Computed values

Formula	System	Theory	Remark	Energetically favoured defect charge q throughout the energy gap of 4H-SiC [e]
C_i near the interface of nitrided SiO₂ with polar-face 4H-SiC	5.6 Å into the amorphous SiO2 from interface 1, the Si face, (0001), of 4H-SiC against nitrided SiO2, bonded to 1 O + 1 Si at charge +2, bonded to 1 O + 2 Si at charge -1	hybrid DFT (HSE06)	one site in one model; shallow levels aren't counted; includes a wider rearrangement of the stack	0.00